DFT results

| crystal | space group | theory | number of Mg atoms inserted per formula unit |
|---|---|---|---|
| 1T-titanium(IV) selenide | - | the filling of voids (a learned potential's choice of filling) | 1 |
| CrTi3Se6S2 | R-3m | the filling of voids (a learned potential's choice of filling) | 1 |